Calculated properties

wurtzite GaN in P63mc, Mn on Ga's site next to Sn on Ga's site, charge 0, spin 5/2, about C1 symmetry, nucleus: N with 2 Ga at 1.92 to 1.93 Å, 1 Sn at 2.00 Å and 1 Mn at 2.09 Å, 2.09 Å from the atom with the most spin; DD-PBE0 on HSE06 geometries; isotropic ¹⁴N hfcc 1.89 MHz; ¹⁴N anisotropic hyperfine constant b (A∥ = a + 2b) 0.37 MHz; ¹⁴N NQCC -1.80 MHz; N↑ − N↓ in the atom's Voronoi cell 0.070 electrons
h-BN in P6₃/mmc, B–Al defect pair (B(N)–Al(B)), at the measured lattice, charge +3, spin 1/2, about Cs symmetry, nucleus: N with 3 B at 1.43 to 1.49 Å, 3.17 Å from the atom with the most spin, mean of 2 alike; HSE; isotropic ¹⁴N hfcc 1.34 MHz; ¹⁴N anisotropic hyperfine constant b (A∥ = a + 2b) 1.39 MHz; ¹⁴N NQCC 0.91 MHz; electric field gradient asymmetry parameter 0.61; N↑ − N↓ in the atom's Voronoi cell 0.024 electrons; s-projected spin magnetization within the atom's PAW sphere 0.001 electrons
aluminum nitride AlN, Zr–Mg defect pair (Zr(Al)–Mg(Al)), charge +1, spin 1/2, about Cs symmetry, nucleus: N with 4 Al at 1.89 Å, 2.89 Å from the atom with the most spin, mean of 2 alike; r²SCAN on HSE06 geometries (remark: in a test radical the isotropic part was over 25% off the all-electron value); isotropic ¹⁴N hfcc 3.86 MHz; ¹⁴N anisotropic hyperfine constant b (A∥ = a + 2b) 3.65 MHz